| compound | symmetry | system | method | remark | result |
|---|---|---|---|---|---|
| Hg₄S₂SeTe | Amm2, no. 38 | - | PET-OMat-S (machine-learned potential) | - | Debye temperature Θ_D from the average sound velocity 144.6 K |
| KTlS(100) surface | P2₁/m, no. 11 | thickness t = 22.2 Å | r2SCAN+SOC | - | surface energy γ 0.20 J m-2 |
| NiSnO₃(101̄1) surface | R3̄, no. 148 | thickness t = 8.6 Å | PBEsol | - | max. atomic spin moment m_s 1.476 Bohr magnetons |
| Mg₂Ge | P4/nmm, no. 129 | Pb atom occupying a Mg lattice site (Pb_Mg) (12-fold site), 1 in every 16 substituted | HSE06 | - | energy of substitution 1.29 eV |
| AgAuAl₂O₄(112̄0) surface | P6̄m2, no. 187 | thickness t = 7.2 Å | PBEsol | - | IP 4.38 eV |
| Cs2PbF6 | P-3m1 | - | r2SCAN | - | enthalpy of formation -2.66 eV atom⁻¹ |
| La₂ZnPtO₆ | C2/m, no. 12 | Li atom occupying a Zn lattice site (Li_Zn), 1 in every 4 substituted | HSE06 | doubtful: a missing or small moment may come from starting with too little spin, or none | calculated maximum bandgap in the neighbourhood of the Fermi energy 3.271 eV; calculated HOMO-LUMO energy gap ΔE_HL 0.000 eV |
| CaPt₅Sb | P1̄, no. 2 | Sn atom occupying a Sb lattice site (Sn_Sb), 1 in every 6 substituted | PBEsol | - | ⟨d⟩ from the doped site to its 4 NNs 2.628 angstrom; per-atom volume change ΔV/V_0 0.071 % |